Computed values

ZrSiO4 (I41/amd), F on O's site next to a vacancy of Si, charge 0, spin 1/2, about Cs symmetry, nucleus: O with 1 O at 1.31 Å and 2 Zr at 2.17 to 2.84 Å, with the most spin, mean of 2 alike
functional: PBEsol on HSE06 geometries
¹⁷O isotropic hyperfine coupling constant: -17.6 MHz
anisotropic ¹⁷O hyperfine coupling constant b (A∥ = a + 2b): -81.3 MHz
¹⁷O quadrupole coupling constant: -13.2 MHz
site spin magnetisation (Voronoi-cell integration): 0.485 electrons

wurtzite gallium nitride, Ga-site Re (Re_Ga), charge +1, spin 1/2, about Cs symmetry, nucleus: Ga with 4 N at 1.93 to 1.98 Å, 3.28 Å from the atom with the most spin, mean of 2 alike
functional: HSE06
remark: the isotropic part lacks core polarization
gallium-69 contact hyperfine constant: 54.7 MHz
Ga-69 dipolar hyperfine constant A_dip (A∥ = A_iso + 2A_dip): 3.52 MHz

baddeleyite (zirconia), Ge-Hf pair (Ge_Zr–Hf_Zr), q = -1, S = 1/2, approximately C1 symmetry
functional: DD-PBE0 on HSE06 geometries
remark: this charge is never the stable one
total net spin on germanium atoms: 0.48 electrons
total net spin on hafnium atoms: 0.00 electrons
total net spin on oxygen atoms: 0.47 electrons
total net spin on zirconium atoms: 0.05 electrons

amorphous indium gallium oxide with an atomic In:Ga ratio of 1:2, Ga atom (with a share of the trapped electrons; neighbours O at 1.90, 1.91 and 1.95 Å; nearest metal In at 2.69 Å; 1.46 Å from the defect) at an O vacancy holding one H (charge -1; as H on metal; the missing O was bonded to 1 In and 2 Ga; nearest metals Ga at 1.5 Å, In at 1.6 Å, Ga at 2.3 Å, Ga at 3.3 Å and In at 3.4 Å)
functional: HSE06 ΔSCF on r2SCAN geometries
remark: not checked against measurements; a learned potential made the glass; metals trap two of the electrons, and in HSE06 such forms are almost never as stable as charge +1; without the cell's charged background, about 0.2 eV higher per unit of positive charge
Ga 2p BE shift vs. mean Ga BE of the defect-free film: -0.64 eV

Zn(C2H5)2 adsorbed on Ir(111) precovered with 6.8 Cl per nm², 1.03 nm² cell
functional: optB88-vdW//rev-vdW-DF2
remark: the same calculation in rev-vdW-DF2 missed its lab check on clean surfaces; an adsorbed state may be short-lived; it may split as it lands
energy of adsorption (negative = exothermic): -1.39 eV
ΔΔE_ads vs. clean surface (positive = weaker binding): 0.42 eV

β-Si3N4(0001) surface terminated with 6.0 NH2 and 6.0 NH per nm², band of the rock of NH2 bonded to Hf and Si (mixed with the twist of NH2 bonded to Hf and Si; one mode per cell) at the reacting site before the step N-H* + N-HfCl3* → (N)2HfCl2* + HCl (earlier: HfCl4 binds at N-H and loses Cl as HCl), cell covering 1.5 square nanometres
functional: PBEsol
remark: not checked against measurements; rough, from few k-points
IR intensity per cell summed over both in-plane directions: 150 km/mol

decomposition of adsorbed SiBrCl3 to adsorbed SiCl3 and adsorbed Br on silicon-terminated HfSi(210) (indexed with b < c < a)
functional: RPBE//rev-vdW-DF2
remark: the path may rise further; only an estimate, as no saddle converged; the reactant is unbound in this method, so this means little
ETS − EIS, with the adsorbed reactant as initial state: 0.49 eV

amorphous gallium zinc oxide with an atomic Ga:Zn ratio of 2:1, O atom (bonded to 2 Ga and 1 Zn; to 2 Ga and 2 Zn without the defect; 3.46 Å from the defect) at interstitial H (charge -1; as H on metal; nearest metals Ga at 1.5 Å, Ga at 3.3 Å, Zn at 3.3 Å, Ga at 3.3 Å and Ga at 3.4 Å)
functional: LAK on r2SCAN geometries
remark: such values missed their lab check; a learned potential made the glass; usually not the lowest form at this charge; includes a lasting rearrangement of the glass
C_Q (e²qQ/h) of ¹⁷O: 6.01 MHz

Al(Me-amd)Cl2 dissociation on Al-terminated NiAl(100) (Al(Me-amd)Cl2* → AlCl2* + Me-amd*), Me-amd: N,N'-dimethylacetamidinate
functional: RPBE//rev-vdW-DF2
remark: this method puts whole depositions too far uphill
reaction energy with each species adsorbed separately: 0.10 eV

tetragonal (P42/nmc) phase of ZrO2 doped with Ho on 12.5% of cation sites, with 3.12% of the O sites vacant for charge compensation, σ = 0, single SQS configuration, Zr28Ho4O62
functional: LDA
remark: not checked against measurements; 4f levels left out
calculated Eg (counting any defect levels): 3.87 eV

3C-silicon carbide (F-43m), C-site F (F_C), +2 charge state with 1 unpaired e⁻
functional: HSE06
remark: from a small supercell, whose images affect the defect strongly; rough, as an atom is too loosely held to be harmonic
F–Si stretching force constant for the nearest Si atom: 1.3 eV/Å²
bond-stretching force constant between fluorine and each of its 2nd to 4th closest silicon atoms: -1.7 eV/Å²

Ni substituting for Al at the coincidence interface of Al3Sc(111) with Ti(0001), one solute atom per 0.87 nm², matched at 1:4 surface cells, rotated by 0°, Ti strained by -1.6% and -1.6%
functional: PBEsol
remark: not checked against measurements; an idealized interface, with no sites tried inside the Ti
segregation energy at the most stable site, relative to a substitutional site in bulk Al3Sc (negative = favorable segregation): 0.32 eV